HfSe2 [P63/mmc], sheet, 2 layers
functional: PBE+D3(BJ)
E_vac − E_CBM: 5.56 eV

LaOI [P4/nmm], sheet, 1 layer
functional: r2SCAN+D3(BJ)
E_vac − E_CBM: 2.93 eV

trigonal Ag1 P2 S6 Sc1 [P-31c], 2D sheet, 2 ML
functional: PBE+D3(BJ)
E_vac − E_CBM: 4.16 eV

monoclinic Ge2 Si1 [C2/m], (100) facet, H-terminated 12.0 Å slab
functional: PBE
E_vac − E_CBM: 3.47 eV

zinc sulphide (ZnS), (10-10) surface slab, approximately 13 Å thick, with O on the outermost S sites
functional: r2SCAN
E_vac − E_CBM: 3.69 eV

hexagonal lanthanum oxysulfide, (10-11) facet, film thickness 9.3 Å
functional: PBE0@PBE
E_vac − E_CBM: 0.86 eV

rubidium fluoride (RbF), (001) surface slab, approximately 11 Å thick, with K on the outermost Rb sites
functional: HSE06
E_vac − E_CBM: 0.84 eV

trigonal Ca2 F6 Pb1 [P-3m1], (10-10) facet, film thickness 10.3 Å
functional: PBEsol+D3(BJ)
E_vac − E_CBM: 1.83 eV

orthorhombic ordered W0.5Mo0.5Se2 [Pmma], 2D sheet, 2 ML
functional: r2SCAN+rVV10
E_vac − E_CBM: 3.95 eV

monoclinic aluminum monoselenide (AlSe) [C2/m], 2D sheet, 1 ML
functional: optB88-vdW
E_vac − E_CBM: 3.43 eV

orthorhombic Ag2 Ba1 Se4 Ti1 [I222], (010) facet, film thickness 11.2 Å
functional: PBE
E_vac − E_CBM: 4.81 eV

Janus SnSSe [P3m1], 2D sheet, 3 ML
functional: PBE+D3(BJ)
remark: doubtful
E_vac − E_CBM: 5.04 eV

AlB2N3 [P3m1], (11-20) surface, 6.9 Å film
functional: PBEsol
E_vac − E_CBM: 3.26 eV

monoclinic ordered In0.5Al0.25Ga0.25P [Cm], (010) facet, film thickness 10.1 Å
functional: r2SCAN
E_vac − E_CBM: 4.20 eV

hexagonal Ba2 Cl2 P1 Rb1 [P-6m2], (11-20) facet, film thickness 4.5 Å
functional: PBEsol
E_vac − E_CBM: 1.89 eV

4H-tin(IV) selenide, 2D sheet, 5 ML
functional: LDA
remark: doubtful
E_vac − E_CBM: 5.83 eV
experiment: SnSe2 (P-3m1): electron affinity = 5.18 eV (n-type)